Sc2InAlN4 in Cmmm (+1% [100] uniaxial strain) was studied in LAK, where its hole mass (harmonic mean over directions) equals 0.364 m_e, its energy relative to the unstrained cell equals 1.287 meV/atom and its uniaxial stress, positive in tension equals 3.808 GPa.
Within DFT-PBEsol, GeSi7 in Cm is found to have a hole mass (harmonic mean over directions) of 0.203 m_e.
cubic HfO2 in Fm-3m (at 9 GPa) was studied in DFT-PBEsol, where its hole mass (harmonic mean over directions) equals 0.701 m_e.
chalcopyrite-type LiPN2 (-1.5% equibiaxial strain in (001)) was studied in optB88-vdW, where its hole mass (harmonic mean over directions) equals 1.396 m_e, its energy relative to the unstrained cell equals 2.243 meV/atom and its mean in-plane stress, positive in tension equals -2.450 GPa.